Computed values

At the DFT (LDA) level, the point defect Cl(O) (site 3 of 3) in Ru₂O₅ in No. 15 (1 in 20) shows a density of electronic states g(E) within roughly 0.4 eV on either side of the Fermi level of 0.649 states/eV per atom.

At the hybrid DFT (HSE06) level, a neutral Zr vacancy (12-fold site) in Zr3Co4Ge2Si2 in Immm (33-atom cell) shows a density of electronic states g(E) within roughly 0.4 eV on either side of the Fermi level of 0.429 states/eV per atom.

At the rVV10 level, CaMgAg4Au in I-4m2 shows a density of electronic states g(E) within roughly 0.4 eV on either side of the Fermi level of 0.389 states/eV per atom.

According to BLYP, Al₆CrTi in No. 123 has a density of electronic states g(E) within roughly 0.4 eV on either side of the Fermi level of 0.505 states/eV per atom, a degree of spin polarisation around EF of -0.86 % and a maximum site-projected spin moment of 1.919 Bohr magnetons.